Simulation summary

| Formula | System | Functional | Remark | Result |
|---|---|---|---|---|
| bilayer SnSe2 stacked AbC AcB with one layer rotated in plane by 180° | -4% in-plane biaxial strain, sites labeled bottom to top, uppercase for anions and lowercase for cations | optB86b-vdW | not checked against measurements | energy of the valence band top measured from the vacuum level above -5.606 eV; E_C − E_vac,top -5.281 eV |
| a 5-layer stack of GaSe in AbbA BccB AbbA BccB AbbA stacking | sites lettered from the bottom, anions in capitals | r²SCAN+rVV10 | not checked against measurements | VBM relative to the vacuum level above (at 0.04 of the way from Γ to K) -5.427 eV; layer-projected weight of the valence band maximum (VBM) on layer 1 from the bottom 9 %; layer-projected weight of the valence band maximum (VBM) on layer 2 from the bottom 25 %; layer-projected weight of the valence band maximum (VBM) on layer 3 from the bottom 33 %; layer-projected weight of the valence band maximum (VBM) on layer 4 from the bottom 25 %; layer-projected weight of the valence band maximum (VBM) on layer 5 from the bottom 9 % |
| single-layer Ga2Se3 with an α-In2Se3-type structure | biaxial strain ε = -2%, relaxation started from a polar configuration, tetrahedrally coordinated metal below and octahedrally coordinated metal above | DFT (PBEsol) | not checked against measurements | energy of the valence band top measured from the vacuum level above -5.835 eV; E_C − E_vac,top -4.832 eV |
| R-stacked bilayer of trigonal prismatic MoS2 with the top-layer anions directly above the bottom-layer metal atoms | +4% in-plane biaxial strain, sites labeled bottom to top, uppercase for anions and lowercase for cations | r²SCAN+rVV10 | not checked against measurements | valence band maximum at the Γ point with respect to the top-surface vacuum level -5.530 eV; layer-projected weight of the valence band maximum (VBM) on layer 1 from the bottom 45 %; layer-projected weight of the valence band maximum (VBM) on layer 2 from the bottom 55 %; CBM at K vs. vacuum (top surface) -5.080 eV; wavefunction weight on layer 1 from the bottom at the conduction band edge E_c 100 %; wavefunction weight on layer 2 from the bottom at the conduction band edge E_c 0.00 % |
| R-type (parallel) bilayer GaS with the stacking sequence AbbA BccB | site letters run upward through the stack, cations lowercase and anions uppercase | rev-vdW-DF2 with spin-orbit coupling | not checked against measurements | VBM relative to the vacuum level above (at 0.17 of the way from Γ to K) -6.145 eV; layer-projected weight of the valence band maximum (VBM) on layer 1 from the bottom 49 %; layer-projected weight of the valence band maximum (VBM) on layer 2 from the bottom 51 %; CBM at Γ vs. vacuum (top surface) -4.104 eV; wavefunction weight on layer 1 from the bottom at the conduction band edge E_c 51 %; wavefunction weight on layer 2 from the bottom at the conduction band edge E_c 49 % |
| MoS2 monolayer supported on a polar α-In2Se3-like Ga2S3 monolayer | (2×2)/(√3×√3)R30° supercell, polar layer strained to match, polarization pointing away from MoS2 on its octahedral side | optB86b-vdW | not checked against measurements | energy of the valence band top measured from the vacuum level above -6.119 eV; E_C − E_vac,top -5.338 eV |
| a bilayer of H-WSTe (S-W-Te from the bottom) on WSe2 in AbA CbC stacking | sites lettered from the bottom, anions in capitals, strained to a common lattice | optB86b-vdW | not checked against measurements | energy of the valence band top measured from the vacuum level above -3.826 eV; E_C − E_vac,top -3.214 eV |
| an antiparallel bilayer of PtS2 on HfS2 in AbC AcB stacking | sites lettered from the bottom, anions in capitals, strained to a common lattice | r²SCAN+rVV10 | not checked against measurements | VBM relative to the vacuum level above (at 0.25 of the way from Γ to K) -6.522 eV; layer-projected weight of the valence band maximum (VBM) on layer 1 from the bottom 20 %; layer-projected weight of the valence band maximum (VBM) on layer 2 from the bottom 80 %; conduction band edge at M with respect to the vacuum level above the slab -5.240 eV; wavefunction weight on layer 1 from the bottom at the conduction band edge E_c 99 %; wavefunction weight on layer 2 from the bottom at the conduction band edge E_c 1 % |
| monolayer WS2 on a polar monolayer of CuBiP2S6 | 2×2 on 1×1 cells, the polar layer strained to fit, the polar layer's dipole towards WS2, which lies on its side with the Cu | optB86b-vdW | not checked against measurements | energy of the valence band top measured from the vacuum level above -5.866 eV; E_C − E_vac,top -4.138 eV |
| a stack of α-In2Se3-type In2S3 (fourfold side up), α-In2Se3-type In2S3 (fourfold side down) and α-In2Se3-type In2S3 (fourfold side down) (bottom to top) in AcBbA BaAcB AbBcA stacking | sites lettered from the bottom, anions in capitals | optB86b-vdW | not checked against measurements; rough, as the gap is nearly or fully closed | energy of the valence band top measured from the vacuum level above -7.158 eV; E_C − E_vac,top -7.199 eV |
| bilayer PtS2 stacked AbC AcB with one layer rotated in plane by 180° | site letters run upward through the stack, cations lowercase and anions uppercase | rev-vdW-DF2 with spin-orbit coupling | not checked against measurements | VBM relative to the vacuum level above (at 0.27 of the way from Γ to K) -5.939 eV; layer-projected weight of the valence band maximum (VBM) on layer 1 from the bottom 56 %; layer-projected weight of the valence band maximum (VBM) on layer 2 from the bottom 44 %; CBM energy vs. the upper vacuum level (at 0.50 of Γ→M) -4.907 eV; wavefunction weight on layer 1 from the bottom at the conduction band edge E_c 37 %; wavefunction weight on layer 2 from the bottom at the conduction band edge E_c 63 % |
| a bilayer of MoSSe (Se-Mo-S from the bottom) on WSe2 in AbA BaB stacking | sites lettered from the bottom, anions in capitals, strained to a common lattice | r²SCAN+rVV10 | not checked against measurements | valence band maximum at the Γ point with respect to the top-surface vacuum level -6.003 eV; layer-projected weight of the valence band maximum (VBM) on layer 1 from the bottom 28 %; layer-projected weight of the valence band maximum (VBM) on layer 2 from the bottom 72 %; CBM at K vs. vacuum (top surface) -4.728 eV; wavefunction weight on layer 1 from the bottom at the conduction band edge E_c 0.00 %; wavefunction weight on layer 2 from the bottom at the conduction band edge E_c 100 % |
| AbA-BaB-AcA-stacked MoS2/WS2/WS2 heterotrilayer (bottom layer first) | stacking listed bottom to top, anions in uppercase, layers strained to a common in-plane lattice constant | DFT-LDA | not checked against measurements | energy of the valence band top measured from the vacuum level above -5.438 eV; E_C − E_vac,top -4.448 eV |
| an antiparallel bilayer of MoSe2 in AbA CbC stacking | sites lettered from the bottom, anions in capitals | HSE06 on r²SCAN+rVV10 geometries | not checked against measurements | valence band maximum at the Γ point with respect to the top-surface vacuum level -5.631 eV; layer-projected weight of the valence band maximum (VBM) on layer 1 from the bottom 50 %; layer-projected weight of the valence band maximum (VBM) on layer 2 from the bottom 50 %; CBM at K vs. vacuum (top surface) -3.816 eV; wavefunction weight on layer 1 from the bottom at the conduction band edge E_c 50 %; wavefunction weight on layer 2 from the bottom at the conduction band edge E_c 50 % |
| a 4-layer stack of H-MoTe2 in AbA BcB CaC AbA stacking | sites lettered from the bottom, anions in capitals | r²SCAN+rVV10 | not checked against measurements | valence band maximum at the Γ point with respect to the top-surface vacuum level -5.063 eV; layer-projected weight of the valence band maximum (VBM) on layer 1 from the bottom 2 %; layer-projected weight of the valence band maximum (VBM) on layer 2 from the bottom 21 %; layer-projected weight of the valence band maximum (VBM) on layer 3 from the bottom 53 %; layer-projected weight of the valence band maximum (VBM) on layer 4 from the bottom 24 %; conduction band minimum at 0.60 of the way along Γ–K relative to the top vacuum level -4.056 eV |
| bilayer van der Waals heterostructure of HfSe2 on ZrSe2 with parallel AbC AbC stacking | stacking listed bottom to top, anions in uppercase, layers strained to a common in-plane lattice constant | HSE06 on r²SCAN+rVV10 geometries | not checked against measurements | valence band maximum at the Γ point with respect to the top-surface vacuum level -6.093 eV; layer-projected weight of the valence band maximum (VBM) on layer 1 from the bottom 76 %; layer-projected weight of the valence band maximum (VBM) on layer 2 from the bottom 24 %; conduction band edge at M with respect to the vacuum level above the slab -5.001 eV; wavefunction weight on layer 1 from the bottom at the conduction band edge E_c 95 %; wavefunction weight on layer 2 from the bottom at the conduction band edge E_c 5 % |
| ML SnS (SnS structure) | relaxed from a polar initial structure | r²SCAN+rVV10 | not checked against measurements | valence band maximum at the Γ point with respect to the top-surface vacuum level -4.932 eV; conduction band minimum at 0.80 of the way along Γ–Y relative to the top vacuum level -3.070 eV |
| 5-layer stack of WS2 in AbA CaC AcA BaB AbA stacking | site letters run upward through the stack, cations lowercase and anions uppercase | r²SCAN+rVV10 | not checked against measurements | valence band maximum at the Γ point with respect to the top-surface vacuum level -5.280 eV; layer-projected weight of the valence band maximum (VBM) on layer 1 from the bottom 10 %; layer-projected weight of the valence band maximum (VBM) on layer 2 from the bottom 34 %; layer-projected weight of the valence band maximum (VBM) on layer 3 from the bottom 36 %; layer-projected weight of the valence band maximum (VBM) on layer 4 from the bottom 17 %; layer-projected weight of the valence band maximum (VBM) on layer 5 from the bottom 3 % |
| bilayer PtSe2 stacked AbC AcB with one layer rotated in plane by 180° | +2% in-plane biaxial strain, sites labeled bottom to top, uppercase for anions and lowercase for cations | rev-vdW-DF2 | not checked against measurements | energy of the valence band top measured from the vacuum level above -5.227 eV; E_C − E_vac,top -4.821 eV |
| AbA-BcB-CbC-BcB-stacked 4-layer WSe2 | site letters run upward through the stack, cations lowercase and anions uppercase | rev-vdW-DF2 with spin-orbit coupling | not checked against measurements | valence band maximum at the Γ point with respect to the top-surface vacuum level -5.056 eV; layer-projected weight of the valence band maximum (VBM) on layer 1 from the bottom 8 %; layer-projected weight of the valence band maximum (VBM) on layer 2 from the bottom 39 %; layer-projected weight of the valence band maximum (VBM) on layer 3 from the bottom 42 %; layer-projected weight of the valence band maximum (VBM) on layer 4 from the bottom 11 %; conduction band minimum at 0.56 of the way along Γ–K relative to the top vacuum level -4.085 eV |
| bilayer of α-In2Se3 (fourfold side down) in AbBcA BcCaB stacking | site letters run upward through the stack, cations lowercase and anions uppercase | optB86b-vdW | not checked against measurements; rough, as the gap is nearly or fully closed; a layer's own planes slip at some shifts, so it may keep its form only by symmetry | energy of the valence band top measured from the vacuum level above -6.441 eV; E_C − E_vac,top -6.467 eV |
| bilayer of WSSe (Se-W-S from the bottom) on WSSe (S-W-Se from the bottom) in AbA CbC stacking | site letters run upward through the stack, cations lowercase and anions uppercase | HSE06 on r²SCAN+rVV10 geometries | not checked against measurements | valence band maximum at the Γ point with respect to the top-surface vacuum level -6.083 eV; layer-projected weight of the valence band maximum (VBM) on layer 1 from the bottom 50 %; layer-projected weight of the valence band maximum (VBM) on layer 2 from the bottom 50 %; CBM at K vs. vacuum (top surface) -4.008 eV; wavefunction weight on layer 1 from the bottom at the conduction band edge E_c 50 %; wavefunction weight on layer 2 from the bottom at the conduction band edge E_c 50 % |
| a stack of WSe2, MoSe2 and WSe2 (bottom to top) in AbA BcB AbA stacking | sites lettered from the bottom, anions in capitals, strained to a common lattice | DFT-LDA | not checked against measurements | energy of the valence band top measured from the vacuum level above -5.114 eV; E_C − E_vac,top -4.077 eV |
| a 5-layer stack of BN in Ab Bc Ab Ca Ac stacking | sites lettered from the bottom, anions in capitals | r²SCAN+rVV10 | not checked against measurements | VBM relative to the vacuum level above (at 0.95 of the way from Γ to K) -6.095 eV; layer-projected weight of the valence band maximum (VBM) on layer 1 from the bottom 0.00 %; layer-projected weight of the valence band maximum (VBM) on layer 2 from the bottom 0.00 %; layer-projected weight of the valence band maximum (VBM) on layer 3 from the bottom 1 %; layer-projected weight of the valence band maximum (VBM) on layer 4 from the bottom 38 %; layer-projected weight of the valence band maximum (VBM) on layer 5 from the bottom 61 % |